* ordered KBr₀.₇₅Cl₀.₂₅ in #44: r2SCAN Br–neighbour distance averaged over the 5 closest atoms 3.239 Å